DFT results

We ran r2SCAN+rVV10 on amorphous Te$_{38}$Se$_{32}$Sb$_{30}$ (remark: a learned potential made the glass; this method failed its lab check; its conductivities tend to be low) and found that its vibrational thermal conductivity at 100 K in the Allen–Feldman model is 0.146 W/m·K, its vibrational thermal conductivity at 150 K in the Allen–Feldman model is 0.153 W/m·K, its vibrational thermal conductivity at 200 K in the Allen–Feldman model is 0.155 W/m·K, its vibrational thermal conductivity at 250 K in the Allen–Feldman model is 0.156 W/m·K, its vibrational thermal conductivity at 400 K in the Allen–Feldman model is 0.158 W/m·K and its vibrational thermal conductivity at 500 K in the Allen–Feldman model is 0.158 W/m·K.
We ran r2SCAN+rVV10 on amorphous B$_{63}$C$_{7}$H$_{18}$N$_{12}$ (1.759 g/cm3) (remark: a learned potential made the glass; this method failed its lab check; its conductivities tend to be low) and found that its vibrational thermal conductivity at 600 K in the Allen–Feldman model is 1.36 W/m·K.
We ran r2SCAN+rVV10 on amorphous Hf35Lu34Zr31 oxide (remark: a learned potential made the glass; this method failed its lab check; its conductivities tend to be low) and found that its vibrational thermal conductivity at 600 K in the Allen–Feldman model is 0.945 W/m·K.
We ran r2SCAN+rVV10 on amorphous HfO$_{2}$–BaO–Sc$_{2}$O$_{3}$ (61.5 mol% HfO$_{2}$, 35.9 mol% BaO, 2.6 mol% Sc$_{2}$O$_{3}$) (remark: a learned potential made the glass; this method failed its lab check; its conductivities tend to be low) and found that its vibrational thermal conductivity at 600 K in the Allen–Feldman model is 0.687 W/m·K.
We ran r2SCAN+rVV10 on amorphous HfO$_{2}$–TiO$_{2}$–MgO (57 mol% HfO$_{2}$, 23 mol% TiO$_{2}$, 20 mol% MgO) (remark: a learned potential made the glass; this method failed its lab check; its conductivities tend to be low) and found that its vibrational thermal conductivity at 600 K in the Allen–Feldman model is 1.04 W/m·K.
When amorphous ZnO–In$_{2}$O$_{3}$–WO$_{3}$ (79.1 mol% ZnO, 7 mol% In$_{2}$O$_{3}$, 13.9 mol% WO$_{3}$) is calculated with r2SCAN+rVV10 (remark: a learned potential made the glass; this method failed its lab check; its conductivities tend to be low), the vibrational thermal conductivity at 100 K in the Allen–Feldman model is 0.409 W/m·K, the vibrational thermal conductivity at 150 K in the Allen–Feldman model is 0.522 W/m·K, the vibrational thermal conductivity at 200 K in the Allen–Feldman model is 0.597 W/m·K, the vibrational thermal conductivity at 250 K in the Allen–Feldman model is 0.648 W/m·K, the vibrational thermal conductivity at 400 K in the Allen–Feldman model is 0.725 W/m·K and the vibrational thermal conductivity at 500 K in the Allen–Feldman model is 0.748 W/m·K.
We ran r2SCAN+rVV10 on amorphous Nb$_{2}$O$_{5}$–TeO$_{2}$ (15.6 mol% Nb$_{2}$O$_{5}$, 84.4 mol% TeO$_{2}$) (remark: a learned potential made the glass; this method failed its lab check; its conductivities tend to be low) and found that its vibrational thermal conductivity at 100 K in the Allen–Feldman model is 0.321 W/m·K, its vibrational thermal conductivity at 150 K in the Allen–Feldman model is 0.420 W/m·K, its vibrational thermal conductivity at 200 K in the Allen–Feldman model is 0.490 W/m·K, its vibrational thermal conductivity at 250 K in the Allen–Feldman model is 0.541 W/m·K, its vibrational thermal conductivity at 400 K in the Allen–Feldman model is 0.626 W/m·K and its vibrational thermal conductivity at 500 K in the Allen–Feldman model is 0.654 W/m·K.
When amorphous Si26As14Te48S12 is calculated with r2SCAN+rVV10 (remark: a learned potential made the glass; this method failed its lab check; its conductivities tend to be low), the vibrational thermal conductivity at 100 K in the Allen–Feldman model is 0.0992 W/m·K, the vibrational thermal conductivity at 150 K in the Allen–Feldman model is 0.104 W/m·K, the vibrational thermal conductivity at 200 K in the Allen–Feldman model is 0.107 W/m·K, the vibrational thermal conductivity at 250 K in the Allen–Feldman model is 0.109 W/m·K, the vibrational thermal conductivity at 400 K in the Allen–Feldman model is 0.111 W/m·K and the vibrational thermal conductivity at 500 K in the Allen–Feldman model is 0.111 W/m·K.
We ran r2SCAN+rVV10 on amorphous TiO$_{2}$–BaO (59 mol% TiO$_{2}$, 41 mol% BaO) (remark: a learned potential made the glass; this method failed its lab check; its conductivities tend to be low) and found that its vibrational thermal conductivity at 600 K in the Allen–Feldman model is 0.701 W/m·K.
We ran r2SCAN+rVV10 on amorphous S$_{44}$Se$_{36}$Ga$_{20}$ (remark: a learned potential made the glass; this method failed its lab check; its conductivities tend to be low) and found that its vibrational thermal conductivity at 100 K in the Allen–Feldman model is 0.145 W/m·K, its vibrational thermal conductivity at 150 K in the Allen–Feldman model is 0.155 W/m·K, its vibrational thermal conductivity at 200 K in the Allen–Feldman model is 0.160 W/m·K, its vibrational thermal conductivity at 250 K in the Allen–Feldman model is 0.162 W/m·K, its vibrational thermal conductivity at 400 K in the Allen–Feldman model is 0.165 W/m·K and its vibrational thermal conductivity at 500 K in the Allen–Feldman model is 0.166 W/m·K.
We ran r2SCAN+rVV10 on amorphous Si$_{0.82}$Mg$_{0.18}$O$_{1.44}$N$_{0.25}$ (remark: a learned potential made the glass; the cells have voids; this method failed its lab check; its conductivities tend to be low) and found that its vibrational thermal conductivity at 600 K in the Allen–Feldman model is 1.21 W/m·K.
When amorphous Se$_{62}$Ge$_{25}$Ga$_{13}$ is calculated with r2SCAN+rVV10 (remark: a learned potential made the glass; this method failed its lab check; its conductivities tend to be low), the vibrational thermal conductivity at 100 K in the Allen–Feldman model is 0.159 W/m·K, the vibrational thermal conductivity at 150 K in the Allen–Feldman model is 0.172 W/m·K, the vibrational thermal conductivity at 200 K in the Allen–Feldman model is 0.178 W/m·K, the vibrational thermal conductivity at 250 K in the Allen–Feldman model is 0.181 W/m·K, the vibrational thermal conductivity at 400 K in the Allen–Feldman model is 0.185 W/m·K and the vibrational thermal conductivity at 500 K in the Allen–Feldman model is 0.186 W/m·K.
We ran r2SCAN+rVV10 on amorphous Sb$_{40}$Se$_{60}$ (remark: a learned potential made the glass; this method failed its lab check; its conductivities tend to be low) and found that its vibrational thermal conductivity at 100 K in the Allen–Feldman model is 0.160 W/m·K, its vibrational thermal conductivity at 150 K in the Allen–Feldman model is 0.172 W/m·K, its vibrational thermal conductivity at 200 K in the Allen–Feldman model is 0.177 W/m·K, its vibrational thermal conductivity at 250 K in the Allen–Feldman model is 0.179 W/m·K, its vibrational thermal conductivity at 400 K in the Allen–Feldman model is 0.182 W/m·K and its vibrational thermal conductivity at 500 K in the Allen–Feldman model is 0.183 W/m·K.
When amorphous SiO$_{2}$–Ta$_{2}$O$_{5}$–HfO$_{2}$ (60.4 mol% SiO$_{2}$, 18.3 mol% Ta$_{2}$O$_{5}$, 21.3 mol% HfO$_{2}$) is calculated with r2SCAN+rVV10 (remark: a learned potential made the glass; this method failed its lab check; its conductivities tend to be low), the vibrational thermal conductivity at 600 K in the Allen–Feldman model is 0.694 W/m·K.
When amorphous C$_{43}$H$_{26}$Si$_{31}$ (1.889 g/cm3) is calculated with r2SCAN+rVV10 (remark: a learned potential made the glass; this method failed its lab check; its conductivities tend to be low), the vibrational thermal conductivity at 100 K in the Allen–Feldman model is 0.311 W/m·K, the vibrational thermal conductivity at 150 K in the Allen–Feldman model is 0.469 W/m·K, the vibrational thermal conductivity at 200 K in the Allen–Feldman model is 0.582 W/m·K, the vibrational thermal conductivity at 250 K in the Allen–Feldman model is 0.661 W/m·K, the vibrational thermal conductivity at 400 K in the Allen–Feldman model is 0.791 W/m·K and the vibrational thermal conductivity at 500 K in the Allen–Feldman model is 0.831 W/m·K.
When amorphous H$_{16}$N$_{34}$Si$_{50}$ (2.310 g/cm3) is calculated with r2SCAN+rVV10 (remark: a learned potential made the glass; this method failed its lab check; its conductivities tend to be low), the vibrational thermal conductivity at 600 K in the Allen–Feldman model is 0.917 W/m·K.
When an amorphous solid of 10.0% Ga, 30.0% Ge, 60.0% Se by atoms is calculated with r2SCAN+rVV10 (remark: a learned potential made the glass; this method failed its lab check; its conductivities tend to be low), the vibrational thermal conductivity at 600 K in the Allen–Feldman model is 0.191 W/m·K.
When amorphous B$_{13}$C$_{57}$H$_{6}$Si$_{24}$ (2.002 g/cm3) is calculated with r2SCAN+rVV10 (remark: a learned potential made the glass; this method failed its lab check; its conductivities tend to be low), the vibrational thermal conductivity at 100 K in the Allen–Feldman model is 0.365 W/m·K, the vibrational thermal conductivity at 150 K in the Allen–Feldman model is 0.565 W/m·K, the vibrational thermal conductivity at 200 K in the Allen–Feldman model is 0.714 W/m·K, the vibrational thermal conductivity at 250 K in the Allen–Feldman model is 0.821 W/m·K, the vibrational thermal conductivity at 400 K in the Allen–Feldman model is 0.997 W/m·K and the vibrational thermal conductivity at 500 K in the Allen–Feldman model is 1.05 W/m·K.
We ran r2SCAN+rVV10 on amorphous B$_{60}$H$_{34}$Si$_{6}$ (1.976 g/cm3) (remark: a learned potential made the glass; this method failed its lab check; its conductivities tend to be low) and found that its vibrational thermal conductivity at 100 K in the Allen–Feldman model is 0.324 W/m·K, its vibrational thermal conductivity at 150 K in the Allen–Feldman model is 0.470 W/m·K, its vibrational thermal conductivity at 200 K in the Allen–Feldman model is 0.589 W/m·K, its vibrational thermal conductivity at 250 K in the Allen–Feldman model is 0.688 W/m·K, its vibrational thermal conductivity at 400 K in the Allen–Feldman model is 0.886 W/m·K and its vibrational thermal conductivity at 500 K in the Allen–Feldman model is 0.960 W/m·K.
When amorphous Se$_{39}$S$_{31}$Ge$_{23}$As$_{7}$ is calculated with r2SCAN+rVV10 (remark: a learned potential made the glass; this method failed its lab check; its conductivities tend to be low), the vibrational thermal conductivity at 600 K in the Allen–Feldman model is 0.149 W/m·K.
We ran r2SCAN+rVV10 on amorphous Si$_{74}$N$_{17}$O$_{9}$ (2.383 g/cm3) (remark: a learned potential made the glass; this method failed its lab check; its conductivities tend to be low) and found that its vibrational thermal conductivity at 600 K in the Allen–Feldman model is 0.825 W/m·K.
When amorphous Te$_{55}$Sb$_{32}$As$_{13}$ is calculated with r2SCAN+rVV10 (remark: a learned potential made the glass; this method failed its lab check; its conductivities tend to be low), the vibrational thermal conductivity at 600 K in the Allen–Feldman model is 0.162 W/m·K.
When amorphous Sb$_{48}$Te$_{29}$Se$_{23}$ is calculated with r2SCAN+rVV10 (remark: a learned potential made the glass; this method failed its lab check; its conductivities tend to be low), the vibrational thermal conductivity at 600 K in the Allen–Feldman model is 0.173 W/m·K.
We ran r2SCAN+rVV10 on amorphous Te$_{71}$In$_{12}$S$_{11}$Se$_{6}$ (remark: a learned potential made the glass; the alloy has partly unmixed; this method failed its lab check; its conductivities tend to be low) and found that its vibrational thermal conductivity at 600 K in the Allen–Feldman model is 0.146 W/m·K.